First-principles data

wurtzite aluminum nitride (P63mc), Ti_Al–H_i pair, charge 0, Cs symmetry, local vibrational mode: the highest of 3, mainly a stretch of Ti-H
functional: r²SCAN
harmonic vibrational frequency: 1831 1/cm
ω_harm (defect H → D): 1309 1/cm